crystal	space group	theory	lowest q = 0 optical phonon frequency ν_opt (minus sign if imaginary) [cm^-1]
intermetallic RhCoAl₂	Fm-3m	DFT (PBEsol)	219.2
intermetallic Sc₂PdCuAl₄	Amm2	MACE-MPA-0 (machine-learned potential)	119.7
Sc₂IrO₆ (scandium iridium oxide)	P4₂/mnm	MACE-MPA-0 (machine-learned potential)	93.87
intermetallic TiRuRhAl	F-43m	PET-OMAD-S (machine-learned potential)	228.2